Computed values

At the r2SCAN+rVV10 level, one CO2 molecule in GeSe2 glass (static, min.-energy site, 1 cell, d(center–nearest atom) = 1.73 Å in pristine glass, min. contact d(O···Se) = 3.04 Å) (remark: a learned potential made the glass; counted from a lower form of the glass) shows a 7th highest harmonic frequency from the guest-only partial Hessian of 90 cm^-1, a 8th highest harmonic frequency from the guest-only partial Hessian of 60 cm^-1 and a 9th highest harmonic frequency from the guest-only partial Hessian of 50 cm^-1. At the r2SCAN+rVV10 level, one H2O molecule in amorphous CaMgSi2O6 (at one cell's lowest site, centred 2.38 Å from the nearest atom of the undisturbed glass, closest contact H to O 1.68 Å, at rest) (remark: a learned potential made the glass; bonds of the glass change; for the intact gas, which may also react with the glass) shows a highest harmonic frequency of the guest (host atoms fixed) of 3640 cm^-1, a 2nd highest harmonic eigenfrequency of the guest with the glass immobilised of 3140 cm^-1, a guest harm. vib. freq. (3rd highest, glass fixed) of 1590 cm^-1, a 4th highest harmonic frequency from the guest-only partial Hessian of 830 cm^-1, a 5th highest harmonic frequency from the guest-only partial Hessian of 670 cm^-1 and a 6th highest harmonic frequency from the guest-only partial Hessian of 520 cm^-1. According to r2SCAN+rVV10, one triplet O2 molecule in Sc2O3 glass (at rest in the deepest energy well of a single cell, centered 2.02 Å from the closest atom of the undisturbed matrix, with a closest O–O contact of 2.40 Å) (remark: a learned potential made the glass; bonds of the glass change; the search can miss sites where the gas takes an electron or reacts) has a highest harmonic frequency of the guest (host atoms fixed) of 1390 cm^-1, a 2nd highest harmonic eigenfrequency of the guest with the glass immobilised of 290 cm^-1, a guest harm. vib. freq. (3rd highest, glass fixed) of 230 cm^-1, a 4th highest harmonic frequency from the guest-only partial Hessian of 220 cm^-1, a 5th highest harmonic frequency from the guest-only partial Hessian of 170 cm^-1 and a 6th highest harmonic frequency from the guest-only partial Hessian of 140 cm^-1. According to r2SCAN+rVV10, one N2 molecule in Nb2O5 glass (static, min.-energy site, 1 cell, d(center–nearest atom) = 2.73 Å in pristine glass, min. contact d(N···O) = 2.66 Å) (remark: a learned potential made the glass) has a highest harmonic frequency of the guest (host atoms fixed) of 2480 cm^-1, a 2nd highest harmonic eigenfrequency of the guest with the glass immobilised of 230 cm^-1, a guest harm. vib. freq. (3rd highest, glass fixed) of 210 cm^-1, a 4th highest harmonic frequency from the guest-only partial Hessian of 170 cm^-1, a 5th highest harmonic frequency from the guest-only partial Hessian of 140 cm^-1 and a 6th highest harmonic frequency from the guest-only partial Hessian of 120 cm^-1. According to r2SCAN+rVV10, one H2 molecule in WO3 glass (guest at the saddle point, in the migration bottleneck of one glass model, centred 3.05 Å from the nearest atom before gas insertion, tightest contact H to O 3.07 Å) (remark: a learned potential made the glass; its cells are open ones, with large voids; a lower path may be missing; the top is approximate, as no saddle converged) has a highest harmonic frequency of the guest (host atoms fixed) of 4390 cm^-1, a 2nd highest harmonic eigenfrequency of the guest with the glass immobilised of 180 cm^-1 and a guest harm. vib. freq. (3rd highest, glass fixed) of 140 cm^-1. According to r2SCAN+rVV10, one Kr atom in Ta2O5 glass (static, min.-energy site, 1 cell, d(center–nearest atom) = 2.34 Å in pristine glass, min. contact d(Kr···O) = 2.70 Å) (remark: a learned potential made the glass) has a highest harmonic frequency of the guest (host atoms fixed) of 150 cm^-1, a 2nd highest harmonic eigenfrequency of the guest with the glass immobilised of 140 cm^-1 and a guest harm. vib. freq. (3rd highest, glass fixed) of 90 cm^-1. According to r2SCAN+rVV10, one N2 molecule in amorphous Al3O3N (at one cell's bottleneck, in a ring of 5 Al, 2 N and 3 O atoms, centred 2.01 Å from the nearest atom of the undisturbed glass, closest contact N to O 2.15 Å, at the transition state) (remark: a learned potential made the glass; bonds of the glass change; for the intact gas, which may also react with the glass; the gas is partly an ion, which semilocal DFT favours; a lower path may be missing) has a highest harmonic frequency of the guest (host atoms fixed) of 2250 cm^-1, a 2nd highest harmonic eigenfrequency of the guest with the glass immobilised of 560 cm^-1, a guest harm. vib. freq. (3rd highest, glass fixed) of 440 cm^-1, a 4th highest harmonic frequency from the guest-only partial Hessian of 320 cm^-1 and a 5th highest harmonic frequency from the guest-only partial Hessian of 260 cm^-1. At the r2SCAN+rVV10 level, one NO molecule in amorphous SiO2 of ordinary density, built by bond switching (at one cell's bottleneck, in a ring of 7 Si and 7 O atoms, centred 2.3 Å from the nearest atom of the undisturbed glass, closest contact N to O 2.52 Å, at the transition state) (remark: the glass is a bond-switching model; the search can miss sites where the gas takes an electron or reacts) shows a highest harmonic frequency of the guest (host atoms fixed) of 1930 cm^-1, a 2nd highest harmonic eigenfrequency of the guest with the glass immobilised of 340 cm^-1, a guest harm. vib. freq. (3rd highest, glass fixed) of 260 cm^-1, a 4th highest harmonic frequency from the guest-only partial Hessian of 220 cm^-1 and a 5th highest harmonic frequency from the guest-only partial Hessian of 160 cm^-1. At the r2SCAN+rVV10 level, one Xe atom in amorphous GeS2 (at one cell's bottleneck, centred 1.48 Å from the nearest atom of the undisturbed glass, closest contact Xe to S 3.29 Å, at the transition state) (remark: a learned potential made the glass; the barrier is only a lower bound for its path; the top is approximate, as no saddle converged) shows a highest harmonic frequency of the guest (host atoms fixed) of 90 cm^-1 and a 2nd highest harmonic eigenfrequency of the guest with the glass immobilised of 70 cm^-1. According to r2SCAN+rVV10, one Kr atom in La2Si2O7 glass (guest at the saddle point, in the migration bottleneck of one glass model, centred 1.98 Å from the nearest atom before gas insertion, tightest contact Kr to O 2.78 Å) (remark: a learned potential made the glass; bonds of the glass change; the gas only turns or shifts at the saddle; a lower path may be missing) has a highest harmonic frequency of the guest (host atoms fixed) of 160 cm^-1 and a 2nd highest harmonic eigenfrequency of the guest with the glass immobilised of 130 cm^-1. According to r2SCAN+rVV10, one Kr atom in amorphous MgSiO3 (at one cell's bottleneck, in a ring of 3 Mg, 2 Si and 5 O atoms, centred 1.49 Å from the nearest atom of the undisturbed glass, closest contact Kr to O 2.55 Å, at the transition state) (remark: a learned potential made the glass; bonds of the glass change; one of the path's saddles is unconfirmed, so the barrier may be too low; a lower path may be missing) has a highest harmonic frequency of the guest (host atoms fixed) of 250 cm^-1 and a 2nd highest harmonic eigenfrequency of the guest with the glass immobilised of 170 cm^-1. According to r2SCAN+rVV10, one Xe atom in a-Si:H (10% H, H12Si108 cell) (static, min.-energy site, 1 cell, d(center–nearest atom) = 2.82 Å in pristine glass, min. contact d(Xe···Si) = 3.05 Å) (remark: a learned potential made the glass) has a highest harmonic frequency of the guest (host atoms fixed) of 130 cm^-1, a 2nd highest harmonic eigenfrequency of the guest with the glass immobilised of 100 cm^-1 and a guest harm. vib. freq. (3rd highest, glass fixed) of 50 cm^-1. According to r2SCAN+rVV10, one H2O molecule in In2O3 glass (static, min.-energy site, 1 cell, d(center–nearest atom) = 1.82 Å in pristine glass, min. contact d(H···O) = 1.30 Å) (remark: a learned potential made the glass; for the intact gas, which may also react with the glass; a lower site may be missing) has a 7th highest harmonic frequency from the guest-only partial Hessian of 520 cm^-1, a 8th highest harmonic frequency from the guest-only partial Hessian of 480 cm^-1 and a 9th highest harmonic frequency from the guest-only partial Hessian of 340 cm^-1. According to r2SCAN+rVV10, one NH3 molecule in x = 1.5 composition of a-SiOₓ modeled by Si44O66 (static, min.-energy site, 1 cell, d(center–nearest atom) = 2.45 Å in pristine glass, min. contact d(N···Si) = 2.10 Å) (remark: the glass is a bond-switching model) has a 7th highest harmonic frequency from the guest-only partial Hessian of 670 cm^-1, a 8th highest harmonic frequency from the guest-only partial Hessian of 640 cm^-1, a 9th highest harmonic frequency from the guest-only partial Hessian of 290 cm^-1, a 10th highest harmonic frequency from the guest-only partial Hessian of 220 cm^-1, a 11th highest harmonic frequency from the guest-only partial Hessian of 180 cm^-1 and a 12th highest harmonic frequency from the guest-only partial Hessian of 160 cm^-1. According to r2SCAN+rVV10, one He atom in Ta3N5 glass (static, min.-energy site, 1 cell, d(center–nearest atom) = 2.6 Å in pristine glass, min. contact d(He···N) = 2.61 Å) (remark: a learned potential made the glass) has a highest harmonic frequency of the guest (host atoms fixed) of 350 cm^-1, a 2nd highest harmonic eigenfrequency of the guest with the glass immobilised of 260 cm^-1 and a guest harm. vib. freq. (3rd highest, glass fixed) of 200 cm^-1. According to r2SCAN+rVV10, one H2O molecule in Na2Si2O5 glass (static, min.-energy site, 1 cell, d(center–nearest atom) = 1.42 Å in pristine glass, min. contact d(H···O) = 1.56 Å) (remark: a learned potential made the glass; bonds of the glass change; for the intact gas, which may also react with the glass) has a highest harmonic frequency of the guest (host atoms fixed) of 3130 cm^-1, a 2nd highest harmonic eigenfrequency of the guest with the glass immobilised of 2630 cm^-1, a guest harm. vib. freq. (3rd highest, glass fixed) of 1650 cm^-1, a 4th highest harmonic frequency from the guest-only partial Hessian of 1090 cm^-1, a 5th highest harmonic frequency from the guest-only partial Hessian of 1000 cm^-1 and a 6th highest harmonic frequency from the guest-only partial Hessian of 810 cm^-1. At the r2SCAN+rVV10 level, one Ne atom in HfAl2O5 glass (guest at the saddle point, in the migration bottleneck of one glass model, centred 1.75 Å from the nearest atom before gas insertion, tightest contact Ne to Al 2.02 Å) (remark: a learned potential made the glass; bonds of the glass change; what the saddle joins is unconfirmed; the barrier is only a lower bound for its path) shows a highest harmonic frequency of the guest (host atoms fixed) of 480 cm^-1 and a 2nd highest harmonic eigenfrequency of the guest with the glass immobilised of 300 cm^-1. According to r2SCAN+rVV10, one CO2 molecule in TiSi2O6 glass (at one cell's bottleneck, in a ring of 3 Ti, 5 Si and 8 O atoms, centred 2.22 Å from the nearest atom of the undisturbed glass, closest contact O to O 2.50 Å, at the transition state) (remark: a learned potential made the glass; bonds of the glass change; for the intact gas, which may also react with the glass; counted from a lower form of the glass) has a highest harmonic frequency of the guest (host atoms fixed) of 2440 cm^-1, a 2nd highest harmonic eigenfrequency of the guest with the glass immobilised of 1370 cm^-1, a guest harm. vib. freq. (3rd highest, glass fixed) of 620 cm^-1, a 4th highest harmonic frequency from the guest-only partial Hessian of 610 cm^-1, a 5th highest harmonic frequency from the guest-only partial Hessian of 310 cm^-1 and a 6th highest harmonic frequency from the guest-only partial Hessian of 240 cm^-1.